DFT results

According to LDA, TaW2Si6 (001) (space group Fmmm) (20.7 Å film) has a workfunction of 4.56 eV.